Formula	Space group	System	Theory	Remark	Result
amorphous Ga-Zn oxide (Ga:Zn = 1:2)	-	O atom (bonded to 1 Ga and 2 Zn; 3.05 Å from the defect) at an O vacancy holding one H (charge +1; as H on metal; the missing O was bonded to 1 Ga and 2 Zn; nearest metals Ga at 1.8 Å, Zn at 1.9 Å, Zn at 2.6 Å, Zn at 3.4 Å and Ga at 3.4 Å)	r²SCAN	such values missed their lab check; a learned potential made the glass	oxygen-17 quadrupolar coupling C_Q -4.08 MHz; EFG tensor asymmetry 0.86
BCl3 on clean 4H-SiC(11-20)	-	coverage 0.93 per nm², reacted: split into BCl2 (on C and Si) and Cl (on Si), 1 B-Cl bond opened	r2SCAN+rVV10	this method missed its lab check; other products may be lower	E_ads for reactive adsorption from the gas phase (negative if exothermic) -3.41 eV
transition-state structure for B diffusing into ScSi(010) (Sc termination)	-	axes c < a < b, 1.7 B atoms/nm², between its most stable site up to 2.15 Å deep and that 2.15 to 4.3 Å deep	rev-vdW-DF2	run without spin, though it may be magnetic; the saddle leads to a state with a displaced host atom	largest atomic displacement in the host lattice 0.38 Å; E_strain(host) 0.84 eV
LaF3(0001) slab	-	ligand transfer F* + MoO2Cl2 → Cl* + MoO2FCl, which hands Cl to a top La atom (originally bonded to 9 F), 1.33 nm² cell	ωB97M-V//r2SCAN+rVV10	r2SCAN+rVV10 missed its lab check on barriers; a higher saddle may lie on the way; a lower path may exist	activation energy from the adsorbed state 0.16 eV; relative energy of the transition state, with the separated reactants as zero -1.27 eV
ferroelectric TaLiO3	-	P atom occupying a Li lattice site, with the pure elements as reservoirs	HSE06	not checked against measurements	formation energy with the Fermi level at midgap 0.49 eV
bare C54-TiSi2(001)	-	intact adsorbed BMe3, coverage 0.64 per nm²	r2SCAN on r2SCAN+rVV10 geometries	the thin slab distorts; the surface is metastable, as it has a lower form; a bond of the surface opens	work function of the adsorbate-covered surface 3.66 eV
Ga interstitial in a-Ta3N5	-	charge +3, mean over cells	r²SCAN	not checked against measurements; a learned potential made the glass; a lower path may be missing	migration barrier over 10 Å from the lowest-energy site 3.45 eV
amorphous InGaZnO4 of low density (5.53 g/cm³)	-	O atom (bonded to 2 In and 2 Zn; 3.34 Å from the defect) at an O vacancy with one H 4.3 Å away (charge +1; as H on metal; the missing O was bonded to 3 Ga and 1 Zn; the metals nearest to the vacant site are Ga at 2.1 Å, Zn at 2.2 Å, Ga at 2.4 Å, Ga at 2.5 Å and Ga at 3.1 Å)	r²SCAN	not checked against measurements; a learned potential made the glass; the structure isn't a minimum in HSE06; without the cell's charged background, about 0.2 eV higher per unit of positive charge; with the core hole its sign may differ	O 1s binding energy shift in the initial-state approximation, relative to the O mean in the pristine film 0.61 eV; initial-state oxygen 1s core-electron binding energy minus that of the same atom without the defect 0.39 eV
Cu	No. 225	germanium atoms randomly occupying copper lattice sites, 12.0 per 100 lattice sites	LDA on PBEsol geometries	-	DOS at E_F 0.30 states/(eV atom)
gaseous AlCl2(OCH2CF3)	-	name: dichloro(2,2,2-trifluoroethoxo)aluminium	binary-encounter-Bethe (BEB) theory on G0W0 levels//ωB97X-D3(BJ)	not checked against measurements	σ_ion (total, electron impact, 12 eV) 0.0327 Å²; σ_ion (total, electron impact, 15 eV) 1.48 Å²; σ_ion (total, electron impact, 20 eV) 4.72 Å²; σ_ion (total, electron impact, 30 eV) 10.2 Å²; σ_ion (total, electron impact, 50 eV) 15.4 Å²; σ_ion (total, electron impact, 70 eV) 17.0 Å²
interstitial H near the interface of Al2O3 on cation-terminated In0.5Ga0.5As(001)	-	0.6 Å into the amorphous Al2O3 from interface 1, the upper cation-terminated (001) face of In0.5Ga0.5As against Al2O3, bonded to 1 O at charge +1, bonded to 1 O at charge -1	TASK	one site in one model; one charge is only metastable; includes a wider rearrangement of the stack; the H stays a proton, with its electrons on the stack's own atoms; the same calculation in HSE06 missed its lab check	thermodynamic charge transition level ε(+1/-1) referenced to the In0.5Ga0.5As valence band maximum 1.17 eV
cubic diamond (C)	-	substitutional Be dopant adjacent to interstitial H, charge 0, Cs symmetry, local vibrational mode: the 3rd highest of 3	r²SCAN	may depend on the cell's size and k-points	mode kinetic energy fraction on the defect Be 0.31; fractional contribution to the mode kinetic energy from a C neighbour 1.57 Å away from the Be of the defect 0.25; mode kinetic energy fraction on the defect H 0.05; fractional contribution to the mode kinetic energy from a C neighbour 1.59 Å away from the Be of the defect 0.05; angle between ⟨110⟩ and the displacement of the defect Be atom 13 deg
amorphous InGaZnO_x (In/Ga/Zn molar ratio 1/3/6)	-	O atom (bonded to 2 In and 2 Zn; 2.80 Å from the defect) at an O vacancy holding one H (charge -1; as H on metal; the missing O was bonded to 3 In and 1 Zn; nearest metals In at 2.1 Å, Zn at 2.3 Å, In at 2.4 Å, In at 2.4 Å and In at 3.1 Å)	HSE06 on r2SCAN geometries	such values missed their lab check; a learned potential made the glass; it may ionize in a larger cell; metals trap two of the electrons, and in HSE06 such forms are almost never as stable as charge +1	oxygen-17 quadrupolar coupling C_Q 3.58 MHz
bare Au(111) substrate	-	ordered monolayer of the carboxylic acid C8H8O2 (R-COOH → RCOO* + ½ H2, R = benzyl), 3.92 molecules per nm², 2 per cell	r2SCAN+rVV10 on rev-vdW-DF2 geometries	not checked against measurements; without the herringbone reconstruction	ΔE_rxn per molecule (vs uncoated surface + gas, negative if favourable) -0.34 eV; bare-surface work function Φ_0 5.30 eV
low quartz (SiO2)	-	N atom occupying an O lattice site adjacent to interstitial F, net spin 1 μB at charge +1 and 0 μB at charge 0	r²SCAN	from an extrapolated curve; such barriers missed their lab check, and real ones can be far lower	E_b,p (classical, CC diagram, q = 0 before capture) 0.02 eV; Marcus barrier height for hole trapping at the defect with charge 0 0.03 eV
Zr interstitial in a-Si3N4	-	charge +4, Fermi level at mid-gap, mean over cells' lowest sites	HSE06 on r2SCAN geometries	not checked against measurements; a learned potential made the glass; the guest binds to a flaw of the glass in some cells	solution energy referenced to the isolated Zr atom -3.66 eV
half-monolayer (2×1) phase of O in triply coordinated sites on Mo(110)	-	C atom (in C4H10O3P; bonded to 3 H and C) of reacted BuPO3H2 (split into C4H10O3P (on Mo) and H (on O)), coverage 0.55 per nm²	PBEsol ΔSCF on r2SCAN+rVV10 geometries	not checked against measurements; other products may be lower; the hole is probably overscreened in this small cell	core-level C 1s binding-energy shift (relative to C bonded to 3 H and C in gaseous BuPO3H2, after adding the adsorbate-free surface's work function) -0.45 eV
gas-phase dissociative electron attachment e⁻ + YCp2(SH) → YCp(SH) + Cp⁻	-	-	r2SCAN-D4//ωB97X-D3(BJ)	not checked against measurements	E_th (thermochemical, 0 K) 2.79 eV
adsorbate-free NiAl(110)	-	ordered monolayer of the thiol C11H24S (R-SH → RS* + ½ H2, R = undecyl), 4.33 molecules per nm², 1 per cell	rev-vdW-DF2	this kind of calculation missed its lab check; such changes were mostly too negative	change in work function after coating (Δφ) -1.23 eV
gallium on the arsenic site near the HfO2/GaAs(110) interface	-	3.1 Å into the GaAs from interface 1, the upper (110) face of GaAs against HfO2, at a site bonded to 4 Ga	HISS	one site in one model; includes a wider rearrangement of the stack; not converged with the cell's size; the same calculation in HSE06 missed its lab check	U_eff = E(q+1) + E(q−1) − 2E(q) at q = +1 -0.13 eV
transition state of the gas-phase protolysis SiH(N(CH3)2)3 + PH3 → CH3N(CH3)Si(N(CH3)2)(PH2)N(CH3)CH3 + H2	-	singlet path	ωB97X-D3(BJ)	-	bond-breaking Si···H distance 1.71 Å; Mayer bond order of the breaking Si–H bond 0.33; bond-breaking H···P distance 1.82 Å; Mayer bond order of the breaking H–P bond 0.32; length of the developing silicon–phosphorus bond 2.67 Å; Mayer bond order of the developing silicon–phosphorus bond 0.50
amorphous In-Ga-Zn oxide (In:Ga:Zn = 1:4:1)	-	In atom (neighbours O at 2.11, 2.20, 2.22, 2.25, 2.28 and 2.29 Å; nearest metal Ga at 3.28 Å; 6.25 Å from the defect) at an O vacancy with one H 4.3 Å away (charge 0; as H on metal; the missing O was bonded to 3 Ga; the metals nearest to the vacant site are Ga at 1.7 Å, Zn at 2.0 Å, In at 2.1 Å, Ga at 3.1 Å and Zn at 3.4 Å)	HSE06 on r2SCAN geometries	a learned potential made the glass; this form is never the stable one in HSE06	s-like net spin within the atom's PAW radius 0.001 electrons; atomic p spin population (PAW sphere) 0.000 electrons; net spin of d character in the atom's projector augmented-wave sphere 0.000 electrons
bare Ni(111) substrate	-	ordered monolayer of the carboxylic acid C9H18O2 (R-COOH → RCOO* + ½ H2, R = octyl), 5.5 molecules per nm², 2 per cell	optB88-vdW on rev-vdW-DF2 geometries	not checked against measurements	ΔE_rxn per molecule (vs uncoated surface + gas, negative if favourable) -1.80 eV
ScF3(100) surface at its five-coordinated site	-	ligand transfer F* + Al(CH3)3 → CH3* + AlF(CH3)2, which hands CH3 to a top Sc atom (originally bonded to 5 F; already with 1 CH3 in place of as many F), 1.62 nm² cell	RPBE//r2SCAN+rVV10	not checked against measurements	adsorption energy before reaction (negative if bound) -0.39 eV; overall reaction energy, separated reactants to separated products 1.49 eV; energy change from the separated reactants to the products as adsorbed, desorption not included 0.49 eV; desorption energy of the gaseous reaction product 1.00 eV